First-principles data

a-Sb43S57 (at.%) was studied in r2SCAN+rVV10 (remark: a learned potential made the glass; this method failed its lab check; its conductivities tend to be low), where its Allen-Feldman thermal conductivity at 300 K equals 0.205 W/(m K) and its thermal diffusivity at 300 K equals 0.149 mm²/s.
Within r2SCAN+rVV10, a-Al2O3–MgO (51.5 mol% Al2O3, 48.5 mol% MgO) (remark: a learned potential made the glass) is found to have a density d of 3.06 g/cm³.
Within r2SCAN+rVV10, a-Si (2.285 g/cc) (remark: a learned potential made the glass; this method failed its lab check; its conductivities tend to be low) is found to have an Allen-Feldman thermal conductivity at 300 K of 0.833 W/(m K) and a thermal diffusivity at 300 K of 0.504 mm²/s.
Within HSE06 hybrid DFT, Ti at the Sn position (Ti_{Sn}) in a-O66.67Sn33.33 (average over sites) (remark: this method missed its lab check; a learned potential made the glass) is found to have an Et − EV, vertical transition +1 → 0 of 2.46 eV and a vertical transition level (+1 → 0), depth below the conduction band minimum of -0.15 eV.
Within HSE06 hybrid DFT, a-Si0.64Al0.36O1.17N0.43 (remark: a learned potential made the glass) is found to have a calculated band gap Eg including band-tail states of 4.513 eV.
Within r2SCAN+rVV10, a-HfO2–GeO2–Ta2O5 (65.2 mol% HfO2, 24.3 mol% GeO2, 10.5 mol% Ta2O5) (remark: a learned potential made the glass; this method failed its lab check; its conductivities tend to be low) is found to have an Allen-Feldman thermal conductivity at 300 K of 0.739 W/(m K) and a thermal diffusivity at 300 K of 0.308 mm²/s.
Within r2SCAN with HSE06's shift, amorphous Si55B24Zn12P9 oxide (remark: a learned potential made the glass) is found to have a calculated optical band gap (Tauc) of 6.033 eV and an optical constant n at 633 nm of 1.496.
amorphous Zr53La23Hf12Ti12 oxide was studied in r2SCAN+rVV10 (remark: a learned potential made the glass), where its density d equals 5.95 g/cm³.